Simulation summary

θ-Al<sub>2</sub>O<sub>3</sub>, complex formed by a substitutional hafnium impurity at the aluminum site and a substitutional hafnium impurity at the aluminum site, charge +1, spin 1/2, on the Al site with 6 O at a mean 1.93 Å and the Al site with 6 O at a mean 1.93 Å, about Cs symmetry
functional: r2SCAN on HSE06 geometries
net spin magnetization summed over all Al sites: 0.03 electrons
net spin magnetization summed over all Hf sites: 0.69 electrons
net spin magnetization summed over all O sites: 0.29 electrons

wurtzite AlN [P63mc], Os on Al's site, charge -1, spin 1, about C3v symmetry
functional: r2SCAN on HSE06 geometries
net spin magnetization summed over all Al sites: 0.20 electrons
net spin magnetization summed over all N sites: 0.50 electrons
net spin magnetization summed over all Os sites: 1.30 electrons